According to PET-OMat-S (machine-learned potential), Ga₂HgS₂Se₂ (space group C2) (sheared by +3% between the [100] and [010] axes) has a total energy per atom referenced to zero strain of 1.992 meV per atom and a shear stress τ of 0.820 GPa.